Computed values

ordered BeSe$_{0.25}$Te$_{0.75}$ [P$\bar{4}$m2], at 4 GPa
functional: GFN1-xTB (tight binding)
remark: without LO-TO splitting
maximum zone-center phonon frequency (no LO-TO splitting): 702 cm-1

InSe [C2/m], biaxial ε$_{∥}$ = -0.75%, (100) plane
functional: rVV10
remark: doubtful: it relaxed to a cell whose proportions differ from the given one's by over 8%; without LO-TO splitting
maximum zone-center phonon frequency (no LO-TO splitting): 201 cm-1
measured: unstrained InSe (γ (3R), R3m): highest zone-centre phonon = 225 cm⁻¹ (single crystal, A1 nonpolar mode, Raman scattering)